tetragonal MgTi2Mo (space group P4/mmm) by DFT (r2SCAN) => product of resistivity and electron mean free path along the least favourable axis 17.4 ×10⁻¹⁶ Ω m²
tetragonal Mg12AgIn3 (space group P4/mmm) by DFT (r2SCAN) => reflectance at a wavelength of 450 nm 83 %, reflectance at a wavelength of 550 nm 82 %, reflectance at a wavelength of 633 nm 86 %, reflectance at a wavelength of 650 nm 86 %
La2Ni4InP3 (space group P-4m2) by DFT (r2SCAN) => 5d-projected local density of states at the Fermi level per eV per lanthanum atom 0.42, 4f-projected local density of states at the Fermi level per eV per lanthanum atom 0.084, 3d-projected local density of states at the Fermi level per eV per nickel atom 0.53, 5s-projected local density of states at the Fermi level per eV per indium atom 0.085, 5p-projected local density of states at the Fermi level per eV per indium atom 0.28, 3p-projected local density of states at the Fermi level per eV per phosphorus atom 0.29
orthorhombic (NH4)2FeF5·H2O (space group Pbcn) by r2SCAN+U+rVV10 => E_form -1.35 eV/atom
trigonal MgInIO6 (space group P-31c) by DFT (r2SCAN) => O 2p PDOS per atom integrated over occupied states 5.0, DOS-weighted average of E − E_VBM over occupied O 2p states -2.35 eV
monoclinic RaLaF5 (space group C2/c) by DFT (r2SCAN) => electron effective mass me* at 2° from c 18 m_0
spinel Li2ZnMn3O8 by r2SCAN+U shifted to the HSE06 gap => energy at which direct absorption first reaches 10 per micrometre 4.11 eV, linear absorption coefficient (direct transitions, 589 nm) 0.00 per μm, theoretical maximum power conversion efficiency of a 0.5 μm thick solar cell from direct absorption 0.4 %
monoclinic Ba2AuGaN (space group P21/m) by r2SCAN+rVV10 => reflectance at a wavelength of 450 nm 32 %, reflectance at a wavelength of 550 nm 27 %, reflectance at a wavelength of 633 nm 32 %, reflectance at a wavelength of 650 nm 32 %